First-principles data

* an isolated pair of neutral N and Si atoms, lowest electronic state found, relative to the separate atoms: scalar-relativistic LDA (remark: not checked against measurements) two-body interaction energy at 0.1 Å separation 7475.9 eV, two-body interaction energy at 0.125 Å separation 5249.8 eV, two-body interaction energy at 0.2 Å separation 2351.1 eV, two-body interaction energy at 0.25 Å separation 1533.7 eV, two-body interaction energy at 0.3 Å separation 1033.4 eV, two-body interaction energy at 0.35 Å separation 712.2 eV
* otherwise H-terminated Si(001)-(2×1), reaction CH3* + H* → CH4(g) (recombinative desorption) at neighbouring atoms of two dimers in one row (Si-CH3 and Si-H), surface supercell of 2.36 nm²: transition-state theory on RPBE//r²SCAN+rVV10 (remark: r2SCAN+rVV10 missed its lab check on barriers; a state with two lone dangling bonds may have a lower, spin-polarized form) common logarithm of the reaction rate constant over the barrier (s⁻¹) at T = 400 °C -8.0, common logarithm of the reaction rate constant over the barrier (s⁻¹) at T = 600 °C -3.1, common logarithm of the reaction rate constant over the barrier (s⁻¹) at T = 800 °C 0.0, common logarithm of the reaction rate constant over the barrier (s⁻¹) at T = 1000 °C 2.1
* bare ruthenium(0001), bis(cyclopentadienyl)ruthenium adsorbed on a full inhibitor layer of 3-hexyne (bound by hexyne → C6H9* + ½ H2; 3.2 per nm²), less one molecule per cell,, in-plane cell area 1.57 nm², pressure of the gas 10 Pa: transition-state theory on rev-vdW-DF2//r²SCAN+rVV10 (remark: not checked against measurements; with estimated vibrations) log₁₀ of the equilibrium fractional surface coverage of the undissociated molecule at 250 °C, reactions excluded -8.8
* amorphous SiO2 with 4.1 F per nm², ligand transfer F* + AlCl(CH3)2 → Cl* + AlF(CH3)2, which hands Cl to a top Si atom (originally bonded to 3 O and 1 F), 1.45 nm² cell: ωB97M-V//r²SCAN+rVV10 with a CCSD(T) cluster correction (remark: not checked against measurements; one patch of a glass that a learned potential made) initial-state adsorption energy E_ads (negative values indicate binding) -0.78 eV, E_rxn, isolated reactants to isolated products 0.36 eV
* dissociation of adsorbed MoO2I2 into adsorbed MoO2I and I on C-precovered Mo(110) (8.9 C atoms per nm²), A = 1.12 nm²: harmonic transition-state theory on r²SCAN+rVV10//rev-vdW-DF2 (remark: the same calculation in rev-vdW-DF2 missed its lab check on clean surfaces' barriers; the layer has a lower arrangement that the search missed; the surface itself rearranges; the layer rearranges into a higher form than its reference, and a lower one may exist; may include a further rebuilding of the surface) log10(sr) at 300 °C, with sr the reactive sticking coefficient without blocking by the layer 0.0
* aqueous oxidation of the Si-Si bond of SiH(SiH3)2-SiH3 (a cluster model of silicon) by peracetic acid with HF, 3 extra explicit H2O, preassociated etchant at 1 mol/L, concerted oxidation: B3LYP-D4/C-PCM (remark: this method missed its lab check) free energy rise between the two structures that determine the ωB97M-V barrier (25 °C) 110.8 kJ/mol
* interstitial O in a heterostructure of monoclinic HfO2(010) between TiN(001) electrodes carrying 3.7 extra O per square nanometre, 1.7 Å from the outermost electrode layer at interface 1, areal density 9.4×10¹³ cm⁻²: GGA-PBEsol (remark: one site in one model; not checked against measurements) E_form (EF = electrode Fermi level, μ referenced to molecular O2) -2.05 eV
* Cl_O defect in amorphous Ga2O3: DD-PBE0 (remark: a learned potential made the glass; not checked against measurements) standard deviation among sites of the thermodynamic charge transition level (+1/-1) 0.18 eV